Calculated properties

- famatinite Cu3SbS4 [I-42m]: r2SCAN volumetric mass density 4.723 g/cm^3, ⟨d$_{NN}$⟩ 2.307 Å, a-axis length 5.371 Å, unit-cell parameter c 10.74 Å, average nearest-neighbor distance at the 4-coordinate S site 2.328 Å; vs experimental value: density 4.635 g/cm³ (famatinite, 300 K), a = 5.38, c = 10.76 Å (famatinite)
- NiPt$_{2}$Cu [Pmmm, No. 47]: PBEsol volumetric mass density 16.29 g/cm^3, ⟨d$_{NN}$⟩ 2.610 Å, a-axis length 2.715 Å, lattice parameter b 3.553 Å, unit-cell parameter c 5.416 Å, average nearest-neighbor distance at the 12-coordinate Ni site 2.642 Å
- Nb$_{3}$TiC$_{2}$N$_{2}$ [Pmm2, No. 25]: r2SCAN volumetric mass density 7.312 g/cm^3, ⟨d$_{NN}$⟩ 2.169 Å, a-axis length 3.105 Å, lattice parameter b 4.401 Å, unit-cell parameter c 6.292 Å, average nearest-neighbor distance at the 6-coordinate Ti site 2.188 Å
- ZrW$_{2}$Mo$_{5}$ [I4/mmm, No. 139]: r2SCAN volumetric mass density 11.97 g/cm^3, ⟨d$_{NN}$⟩ 2.748 Å, a-axis length 4.507 Å, unit-cell parameter c 12.82 Å, average nearest-neighbor distance at the 8-coordinate Zr site 2.789 Å
- Pb$_{7}$SSe$_{5}$Te [R3m, No. 160]: PBEsol volumetric mass density 8.301 g/cm^3, ⟨d$_{NN}$⟩ 3.042 Å, a-axis length 4.328 Å, unit-cell parameter c 74.17 Å, avg. 1NN shell distance (Pb site) 3.051 Å
- Au$_{3}$VTe$_{4}$ [P$\bar{4}$3m, No. 215]: r2SCAN volumetric mass density 7.829 g/cm^3, ⟨d$_{NN}$⟩ 2.660 Å, a-axis length 6.252 Å, average nearest-neighbor distance at the 4-coordinate Au site 2.687 Å
- In$_{5}$Sb$_{3}$Te$_{3}$ [Pmm2, No. 25]: r2SCAN volumetric mass density 5.436 g/cm^3, ⟨d$_{NN}$⟩ 2.802 Å, a-axis length 4.558 Å, lattice parameter b 13.66 Å, unit-cell parameter c 6.487 Å, avg. distance from In to its 4 NNs 2.830 Å
- Ta$_{2}$AuMg [P4/mmm, No. 123]: r2SCAN volumetric mass density 13.45 g/cm^3, ⟨d$_{NN}$⟩ 2.878 Å, a-axis length 2.878 Å, unit-cell parameter c 8.697 Å, average nearest-neighbor distance at the 12-coordinate Mg site 2.983 Å
- ordered ZnS$_{0.4}$Se$_{0.6}$ [R$\bar{3}$m, No. 166]: r2SCAN volumetric mass density 5.878 g/cm^3, ⟨d$_{NN}$⟩ 2.596 Å, a-axis length 3.684 Å, unit-cell parameter c 45.28 Å, average nearest-neighbor distance at the 6-coordinate Zn site 2.609 Å
- Sn$_{2}$CrMoS$_{8}$ [P3m1, No. 156]: r2SCAN+rVV10 (remark: not the ground state) volumetric mass density 4.379 g/cm^3, a-axis length 3.408 Å, unit-cell parameter c 24.20 Å
- Na2TlAsSe4 [I-42m]: r2SCAN volumetric mass density 4.551 g/cm^3, ⟨d$_{NN}$⟩ 2.604 Å, a-axis length 7.512 Å, unit-cell parameter c 8.292 Å, average nearest-neighbor distance at the 4-coordinate As site 2.328 Å
- Ag3SnF7 [Cm]: r2SCAN volumetric mass density 6.131 g/cm^3, ⟨d$_{NN}$⟩ 2.125 Å, a-axis length 7.775 Å, lattice parameter b 7.464 Å, unit-cell parameter c 6.201 Å, angle β between the conventional lattice vectors a and c 120.0 degrees
- RhLi$_{2}$Ga [P4/mmm, No. 123]: r2SCAN volumetric mass density 5.724 g/cm^3, ⟨d$_{NN}$⟩ 2.534 Å, a-axis length 3.584 Å, unit-cell parameter c 4.213 Å, average nearest-neighbor distance at the 12-coordinate Li site 2.688 Å
- BaPt$_{4}$Zn [F$\bar{4}$3m, No. 216]: r2SCAN volumetric mass density 14.21 g/cm^3, ⟨d$_{NN}$⟩ 2.871 Å, a-axis length 7.716 Å, average nearest-neighbor distance at the 16-coordinate Zn site 3.233 Å
- Zr3Ru3Ir3AlIn2 [Imm2]: r2SCAN volumetric mass density 11.88 g/cm^3, ⟨d$_{NN}$⟩ 2.729 Å, a-axis length 4.526 Å, lattice parameter b 13.58 Å, unit-cell parameter c 6.414 Å, avg. distance from Al to its 8 NNs 2.712 Å
- CoPd$_{2}$Al$_{3}$ [P4/mmm, No. 123]: r2SCAN volumetric mass density 7.339 g/cm^3, ⟨d$_{NN}$⟩ 2.562 Å, avg. distance from Co to its 8 NNs 2.480 Å